Computed values

HSE06 gives Mg2Ge3O8 (space group P4332) a calculated band-gap energy of 5.41 eV.